Calculated properties

Task: estimate the HSE06+SOC result for the Al_Si defect coordinated to 2 Ti and 4 Si at site 4 in plane 2 of Si/a-Ti0.50Si0.50 junction sample 9.
Answer: E_seg relative to the bulk -1.77 eV and shift in the Schottky barrier for electrons 0.160 eV

Task: estimate the kinetic Monte Carlo on PET-MAD (a learned potential) result for O/V(110) after exposure to 1000 L of O2 at 250 K.
Answer: Θ(O) 0.93 ML

Q: What does HSE06 (VASP, unrelaxed, k points: 2) give for a-Ti0.50Si0.50/Si interface model 14 with B_Si in plane 4 (site 4, 4 Si in the first shell)?
A: The E_seg relative to the bulk is -0.79 eV and the shift in the Schottky barrier for electrons is 0.668 eV.

Task: estimate the HSE06 (VASP, on a learned potential's structure, mesh: 2) result for Si hopping along Si⁰-Si²⁺-O at a Si(110)/SiO2 interface, model D (entry 25: Si-Si 2.35 Å, Si-O-Si 134°) at -0.1% strain.
Answer: ΔEf referenced to the same atom in the Si crystal 2.70 eV